r²SCAN gives BaCa2Zn3Te2O12 (I41/acd) an atomic volume of 13.2 Å3/atom.

r²SCAN predicts that CuAmO₂ (R3̄m, no. 166) has a bulk modulus of 114 GPa.

r²SCAN predicts that the Sc₄Os₃In(100) surface (P4/mmm, no. 123) has a surface energy of 1.69 J/m^2.

r²SCAN predicts that the CsAg₇Bi₈F₃₂(101) surface (I4/mmm, no. 139) has a surface energy of 0.30 J/m^2.

GGA-PBEsol gives YPtPb (F4̄3m, no. 216) an elastic shear modulus of 30 GPa and a Young's modulus of 81 GPa.

learned potential, on a structure that it relaxed and DFT didn't gives the Ni₃GaTe₂(0001) surface (P6₃/mmc, no. 194) a COOH adsorption energy from a machine learning potential (structure relaxed with that potential, not DFT) of 1.14 eV, a HCOO adsorption energy from a machine learning potential (structure relaxed with that potential, not DFT) of 0.82 eV and a ΔΔE_ads(COOH − HCOO) (relaxed and evaluated with the same ML potential, not DFT-relaxed) of 0.31 eV.

GGA-PBEsol predicts that polar Dion–Jacobson phase CsNdNb₂O₇ has an E_f of -2.88 eV atom⁻¹.

the study of adsorption in HSE06+D4 (starting from r2SCAN's structures) predicts that the (110) surface of tetragonal WSi2 (I4/mmm) has a H adsorption energy (HSE06+D4) of -0.42 eV, a Cl adsorption energy (HSE06+D4) of -1.48 eV and a HSE06+D4 adsorption energy difference (H minus Cl) of 1.06 eV.